Computed values

When an isolated pair of neutral K and Pt atoms (lowest electronic state found, head-on collision, by centre-of-mass energy) is calculated with scalar-relativistic PBE0 (remark: not checked against measurements; lacks spin-orbit coupling, which matters here), the r$_{min}$ at 1 eV is 1.846 Å, the r$_{min}$ at 3 eV is 1.735 Å, the r$_{min}$ at 10 eV is 1.551 Å, the r$_{min}$ at 30 eV is 1.339 Å and the r$_{min}$ at 100 eV is 1.080 Å. When a pair of neutral Al and Cu atoms in vacuum (collision: head-on, energy: CM frame, electronic state: lowest found) is calculated with scalar-relativistic Hartree-Fock (remark: not checked against measurements), the r$_{min}$ at 1000 eV is 0.452 Å and the r$_{min}$ at 3000 eV is 0.2995 Å. When an isolated pair of neutral He and V atoms (lowest electronic state found, head-on collision, by centre-of-mass energy) is calculated with scalar-relativistic PBE0 (remark: not checked against measurements), the r$_{min}$ at 1000 eV is 0.2131 Å and the r$_{min}$ at 3000 eV is 0.1107 Å. When a pair of neutral Ne and Ca atoms in vacuum (collision: head-on, energy: CM frame, electronic state: lowest found) is calculated with scalar-relativistic MP2 (remark: not checked against measurements), the r$_{min}$ at 1 eV is 2.021 Å, the r$_{min}$ at 3 eV is 1.710 Å, the r$_{min}$ at 10 eV is 1.417 Å, the r$_{min}$ at 30 eV is 1.141 Å, the r$_{min}$ at 100 eV is 0.817 Å and the r$_{min}$ at 300 eV is 0.594 Å. We ran scalar-relativistic Hartree-Fock on a pair of neutral Rb and Tl atoms in vacuum (collision: head-on, energy: CM frame, electronic state: lowest found) (remark: not checked against measurements; lacks spin-orbit coupling, which matters here) and found that its r$_{min}$ at 1 eV is 2.711 Å, its r$_{min}$ at 3 eV is 2.346 Å, its r$_{min}$ at 10 eV is 1.942 Å, its r$_{min}$ at 30 eV is 1.591 Å and its r$_{min}$ at 100 eV is 1.247 Å. We ran scalar-relativistic ωB97M-V on a pair of neutral B and P atoms in vacuum (collision: head-on, energy: CM frame, electronic state: lowest found) (remark: not checked against measurements) and found that its r$_{min}$ at 1000 eV is 0.2758 Å and its r$_{min}$ at 3000 eV is 0.1505 Å. We ran scalar-relativistic r²SCAN on a pair of neutral Ge and Kr atoms in vacuum (collision: head-on, energy: CM frame, electronic state: lowest found) (remark: not checked against measurements) and found that its r$_{min}$ at 1000 eV is 0.609 Å and its r$_{min}$ at 3000 eV is 0.423 Å. We ran scalar-relativistic CCSD(T) on a pair of neutral Ti and Tl atoms in vacuum (collision: head-on, energy: CM frame, electronic state: lowest found) (remark: not checked against measurements; lacks spin-orbit coupling, which matters here) and found that its r$_{min}$ at 1 eV is 2.220 Å, its r$_{min}$ at 3 eV is 2.037 Å, its r$_{min}$ at 10 eV is 1.756 Å, its r$_{min}$ at 30 eV is 1.463 Å and its r$_{min}$ at 100 eV is 1.148 Å. We ran scalar-relativistic ωB97M-V on a pair of neutral Li and Te atoms in vacuum (collision: head-on, energy: CM frame, electronic state: lowest found) (remark: not checked against measurements) and found that its r$_{min}$ at 1000 eV is 0.337 Å and its r$_{min}$ at 3000 eV is 0.2042 Å. When a pair of neutral H and Si atoms in vacuum (collision: head-on, energy: CM frame, electronic state: lowest found) is calculated with scalar-relativistic PBE0 (remark: not checked against measurements), the r$_{min}$ at 1000 eV is 0.1094 Å. We ran scalar-relativistic MP2 on an isolated pair of neutral Cd and Bi atoms (lowest electronic state found, head-on collision, by centre-of-mass energy) (remark: not checked against measurements; lacks spin-orbit coupling, which matters here) and found that its r$_{min}$ at 1 eV is 2.413 Å, its r$_{min}$ at 3 eV is 2.113 Å, its r$_{min}$ at 10 eV is 1.830 Å, its r$_{min}$ at 30 eV is 1.570 Å and its r$_{min}$ at 100 eV is 1.288 Å. We ran scalar-relativistic Hartree-Fock on a pair of neutral Rb and In atoms in vacuum (collision: head-on, energy: CM frame, electronic state: lowest found) (remark: not checked against measurements) and found that its r$_{min}$ at 1000 eV is 0.684 Å and its r$_{min}$ at 3000 eV is 0.4802 Å. We ran scalar-relativistic MP2 on a pair of neutral V and Ag atoms in vacuum (collision: head-on, energy: CM frame, electronic state: lowest found) (remark: not checked against measurements) and found that its r$_{min}$ at 10 eV is 1.569 Å, its r$_{min}$ at 30 eV is 1.317 Å, its r$_{min}$ at 100 eV is 1.047 Å, its r$_{min}$ at 300 eV is 0.816 Å, its r$_{min}$ at 1000 eV is 0.601 Å and its r$_{min}$ at 3000 eV is 0.4171 Å. When a pair of neutral Ca and Cr atoms in vacuum (collision: head-on, energy: CM frame, electronic state: lowest found) is calculated with scalar-relativistic Hartree-Fock (remark: not checked against measurements), the r$_{min}$ at 1000 eV is 0.490 Å and the r$_{min}$ at 3000 eV is 0.3277 Å. We ran scalar-relativistic ωB97M-V on an isolated pair of neutral Be and Rh atoms (lowest electronic state found, head-on collision, by centre-of-mass energy) (remark: not checked against measurements) and found that its r$_{min}$ at 1000 eV is 0.356 Å and its r$_{min}$ at 3000 eV is 0.2182 Å. We ran scalar-relativistic ωB97M-V on an isolated pair of neutral N and Fe atoms (lowest electronic state found, head-on collision, by centre-of-mass energy) (remark: not checked against measurements) and found that its r$_{min}$ at 1 eV is 1.251 Å, its r$_{min}$ at 3 eV is 1.178 Å, its r$_{min}$ at 10 eV is 1.052 Å, its r$_{min}$ at 30 eV is 0.892 Å, its r$_{min}$ at 100 eV is 0.702 Å and its r$_{min}$ at 300 eV is 0.537 Å. When an isolated pair of neutral Re atoms (lowest electronic state found, head-on collision, by centre-of-mass energy) is calculated with scalar-relativistic ωB97M-V (remark: not checked against measurements), the r$_{min}$ at 300 eV is 0.985 Å, the r$_{min}$ at 1000 eV is 0.762 Å and the r$_{min}$ at 3000 eV is 0.580 Å. When an isolated pair of neutral Ne and Kr atoms (lowest electronic state found, head-on collision, by centre-of-mass energy) is calculated with scalar-relativistic ωB97M-V (remark: the same calculation in r2SCAN missed its lab check on noble gases' repulsion below 80 eV), the r$_{min}$ at 1000 eV is 0.4517 Å and the r$_{min}$ at 3000 eV is 0.2956 Å. We ran scalar-relativistic ωB97M-V on a pair of neutral Co and In atoms in vacuum (collision: head-on, energy: CM frame, electronic state: lowest found) (remark: not checked against measurements) and found that its r$_{min}$ at 1 eV is 1.982 Å, its r$_{min}$ at 3 eV is 1.850 Å, its r$_{min}$ at 10 eV is 1.619 Å, its r$_{min}$ at 30 eV is 1.373 Å, its r$_{min}$ at 100 eV is 1.097 Å and its r$_{min}$ at 300 eV is 0.847 Å. We ran scalar-relativistic Hartree-Fock on a pair of neutral C and Al atoms in vacuum (collision: head-on, energy: CM frame, electronic state: lowest found) (remark: not checked against measurements) and found that its r$_{min}$ at 1 eV is 1.473 Å, its r$_{min}$ at 3 eV is 1.392 Å, its r$_{min}$ at 10 eV is 1.215 Å, its r$_{min}$ at 30 eV is 0.956 Å, its r$_{min}$ at 100 eV is 0.662 Å and its r$_{min}$ at 300 eV is 0.4594 Å. When an isolated pair of neutral Tc and In atoms (lowest electronic state found, head-on collision, by centre-of-mass energy) is calculated with scalar-relativistic r²SCAN (remark: not checked against measurements; r2SCAN's free Tc atom has a configuration that isn't the lowest in CCSD(T)), the r$_{min}$ at 1 eV is 2.025 Å, the r$_{min}$ at 3 eV is 1.921 Å, the r$_{min}$ at 10 eV is 1.731 Å, the r$_{min}$ at 30 eV is 1.493 Å and the r$_{min}$ at 100 eV is 1.199 Å. We ran scalar-relativistic ωB97M-V on a pair of neutral Xe and Re atoms in vacuum (collision: head-on, energy: CM frame, electronic state: lowest found) (remark: not checked against measurements) and found that its r$_{min}$ at 300 eV is 1.020 Å, its r$_{min}$ at 1000 eV is 0.760 Å and its r$_{min}$ at 3000 eV is 0.559 Å. We ran scalar-relativistic ωB97M-V on a pair of neutral Sb and Ir atoms in vacuum (collision: head-on, energy: CM frame, electronic state: lowest found) (remark: not checked against measurements) and found that its r$_{min}$ at 1000 eV is 0.757 Å and its r$_{min}$ at 3000 eV is 0.558 Å. We ran scalar-relativistic r²SCAN on a pair of neutral Ne and Cl atoms in vacuum (collision: head-on, energy: CM frame, electronic state: lowest found) (remark: not checked against measurements) and found that its r$_{min}$ at 1000 eV is 0.367 Å and its r$_{min}$ at 3000 eV is 0.2251 Å. We ran scalar-relativistic CCSD(T) on a pair of neutral Be and Se atoms in vacuum (collision: head-on, energy: CM frame, electronic state: lowest found) (remark: not checked against measurements) and found that its r$_{min}$ at 1000 eV is 0.3188 Å and its r$_{min}$ at 3000 eV is 0.1902 Å. We ran scalar-relativistic r²SCAN on the Rb + Rb system (two neutral atoms in free space) (collision: head-on, energy: CM frame, electronic state: lowest found) (remark: not checked against measurements) and found that its r$_{min}$ at 1000 eV is 0.630 Å and its r$_{min}$ at 3000 eV is 0.447 Å. We ran scalar-relativistic LDA on a pair of neutral Ar and W atoms in vacuum (collision: head-on, energy: CM frame, electronic state: lowest found) (remark: not checked against measurements) and found that its r$_{min}$ at 300 eV is 0.833 Å, its r$_{min}$ at 1000 eV is 0.597 Å and its r$_{min}$ at 3000 eV is 0.4234 Å. When a pair of neutral H and I atoms in vacuum (collision: head-on, energy: CM frame, electronic state: lowest found) is calculated with scalar-relativistic ωB97M-V (remark: not checked against measurements), the r$_{min}$ at 1 eV is 1.159 Å, the r$_{min}$ at 3 eV is 1.098 Å, the r$_{min}$ at 10 eV is 0.965 Å, the r$_{min}$ at 30 eV is 0.781 Å, the r$_{min}$ at 100 eV is 0.544 Å and the r$_{min}$ at 300 eV is 0.3615 Å. When a pair of neutral Pd and Re atoms in vacuum (collision: head-on, energy: CM frame, electronic state: lowest found) is calculated with scalar-relativistic Hartree-Fock (remark: not checked against measurements), the r$_{min}$ at 300 eV is 0.960 Å, the r$_{min}$ at 1000 eV is 0.730 Å and the r$_{min}$ at 3000 eV is 0.537 Å. We ran scalar-relativistic CCSD(T) on an isolated pair of neutral Kr and Os atoms (lowest electronic state found, head-on collision, by centre-of-mass energy) (remark: not checked against measurements) and found that its r$_{min}$ at 300 eV is 0.939 Å, its r$_{min}$ at 1000 eV is 0.692 Å and its r$_{min}$ at 3000 eV is 0.510 Å. When a pair of neutral Br and Tc atoms in vacuum (collision: head-on, energy: CM frame, electronic state: lowest found) is calculated with scalar-relativistic MP2 (remark: not checked against measurements), the r$_{min}$ at 1000 eV is 0.635 Å and the r$_{min}$ at 3000 eV is 0.4585 Å. We ran scalar-relativistic r²SCAN on an isolated pair of neutral Co and Re atoms (lowest electronic state found, head-on collision, by centre-of-mass energy) (remark: not checked against measurements) and found that its r$_{min}$ at 300 eV is 0.848 Å, its r$_{min}$ at 1000 eV is 0.644 Å and its r$_{min}$ at 3000 eV is 0.469 Å.